compound & symmetry & functional & remark & result & expt. \\
\hline
beta-Mn2V2O7 & C2/m & PBE+U & - & crystal density 3.64 g/cc & density = 3.79 g/cm³ (thortveitite type, pycnometry) \\
ScNiAs & F-43m & DFT (PBE) & - & crystal density 5.97 g/cc; signed distance to the hull of all other phases (positive above) 33 meV atom⁻¹; cohesive energy Ec 4.93 eV atom⁻¹ & - \\
Al3O4F & Cc & r2SCAN+rVV10 & - & magnetization M 0.00 μB/atom & - \\
NbReO4Cl4 & Cm & r2SCAN+rVV10 & - & ΔHf -1.73 eV atom⁻¹ & - \\
KPt2Zn3 & P6/mmm & r2SCAN meta-GGA & - & mean atomic volume 19.0 Å³/atom & - \\
RuNb3S6 & P6322 & DFT-LDA & - & ΔHf -1.20 eV atom⁻¹ & - \\
Cs2ZnS2 & Ibam & r2SCAN meta-GGA & - & magnetization M 0.00 μB/atom & - \\
K2Mn3I8 & R-3m & r2SCAN+U+rVV10 & the magnetic order is undecided & magnetization M 1.15 μB/atom & - \\
Hf5Os4Ir & P4/mmm & DFT (PBE) & - & crystal density 17.63 g/cc; signed distance to the hull of all other phases (positive above) 19 meV atom⁻¹; cohesive energy Ec 8.00 eV atom⁻¹; total density of states (TDOS) at EF 0.30 per eV per atom & - \\
K2NiMnCl6 & P21/c & r2SCAN+U & - & magnetization M 0.00 μB/atom & - \\
lithium thiophosphate & P-43m & DD-r2SCANH & - & calculated Eg 3.42 eV & - \\
LiRuWO6 & Pbcn & HSE06+D3 & - & mean atomic volume 10.4 Å³/atom & - \\
CaCrAs & Pnma & r2SCAN meta-GGA & - & crystal density 4.45 g/cc; signed distance to the hull of all other phases (positive above) 48 meV atom⁻¹; cohesive energy Ec 3.63 eV atom⁻¹; total density of states (TDOS) at EF 0.01 per eV per atom & - \\
YTl2 & Imma & r2SCAN meta-GGA & - & mean atomic volume 27.4 Å³/atom & - \\
MoP2O8 & Cm & the learned potential PET-MAD, at its own relaxed structure and not DFT's & - & mean atomic volume of the MLFF-optimized structure 13.97 Å³/atom; ML-potential energy of formation for structures optimised with the same potential -2.124 eV atom⁻¹; ML-potential decomposition energy (negative if stable, all structures relaxed with the same potential) 48 meV atom⁻¹ & - \\
Ir3Se2Br5 & P3 & r2SCAN+D4 & - & crystal density 7.69 g/cc; signed distance to the hull of all other phases (positive above) 47 meV atom⁻¹ & - \\